rutile germanium(IV) oxide, Tc_Ge center, charge -1, spin 1, about D2h symmetry, nucleus: Ge with 6 O at 1.83 to 1.93 Å, 2.9 Å from the atom with the most spin, mean of 2 alike | DD-PBE0 on HSE06 geometries | ⁷³Ge quadrupolar coupling constant: -29.0 MHz | spin-up minus spin-down electron count in the atom's Voronoi cell: -0.002 electrons
bixbyite diindium trioxide (Ia3̄, No. 206), Mg_In-Ge_In, charge +1, spin 1/2, on the In site with 6 O at a mean 2.18 Å and the In site with 6 O at a mean 2.19 Å, about C1 symmetry, nucleus: Ge with 6 O at 1.91 to 1.98 Å, part of the defect, 5.12 Å from the atom with the most spin | DD-PBE0 on HSE06 geometries (remark: a lower, rearranged state exists) | ⁷³Ge quadrupolar coupling constant: -11.8 MHz | spin-up minus spin-down electron count in the atom's Voronoi cell: 0.000 electrons
w-aluminium nitride, Nᵢ-Ge_Al, charge +1, spin 1/2, about Cs symmetry, nucleus: Ge with 4 N at 1.83 to 1.86 Å, part of the defect, 1.83 Å from the atom with the most spin | PBEsol on HSE06 geometries | ⁷³Ge quadrupolar coupling constant: -18.2 MHz | spin-up minus spin-down electron count in the atom's Voronoi cell: -0.002 electrons
β-Si3N4 (P63/m), C on Si's site next to Ge on Si's site, charge +1, spin 1/2, about C1 symmetry, nucleus: Ge with 4 N at 1.80 to 1.90 Å, part of the defect, 3.34 Å from the atom with the most spin | PBEsol on HSE06 geometries | ⁷³Ge quadrupolar coupling constant: -24.3 MHz | spin-up minus spin-down electron count in the atom's Voronoi cell: 0.000 electrons
monoclinic zirconium(IV) oxide (P2₁/c, No. 14), V_O-Ge_Zr, charge -1, spin 1/2, on the O site with 3 Zr at a mean 2.09 Å, about C1 symmetry, nucleus: Ge with 2 O at 1.88 to 1.93 Å, part of the defect and with the most spin | HSE06 | ⁷³Ge quadrupolar coupling constant: -46.3 MHz | quadrupolar asymmetry parameter ηQ: 0.46 | spin-up minus spin-down electron count in the atom's Voronoi cell: 0.444 electrons | s-orbital spin population in the atom's PAW sphere: 0.078 electrons | net p-electron spin within the atom's projector augmented-wave sphere: 0.206 electrons | integrated d spin density inside the atomic PAW sphere: 0.002 electrons